First-principles data

compound; space group; case; functional; surface energy [J/m²]
Zr3Ta2Ga3C; P63/mcm; (11-20) surface; r²SCAN; 2.13